Compound; Symmetry; Case; Theory; Remark; ΔEf [eV atom⁻¹]
YSc₂Al₂N₅; R-3m, rhombohedral; -; RPBE; doubtful: it includes the strain energy of another functional's geometry; -1.27
ordered Ba₀.₅Sr₀.₅Si₂; P2/m, monoclinic; -; WC; -; -0.48
GeTaVS₆; -; two-dimensional (2D) nanosheet; DFT-r2SCAN; doubtful: it includes the strain energy of another functional's geometry; -0.76
Pb₃Si₅; Cm, monoclinic; -; DFT-PBEsol; -; 0.29
GaAl₂Sb₂As; P3m1, trigonal; -; DFT-PBE; -; -0.23
In₃As₂P; P3m1, trigonal; -; TPSS; doubtful: it includes the strain energy of another functional's geometry; -0.19
BiGaS3; R3c; -; PET-OMAD-S (machine-learned potential); -; -0.43
MgHgZnTe₃; Cm, monoclinic; -; r²SCAN+SOC; doubtful: it includes the strain energy of another functional's geometry; -0.59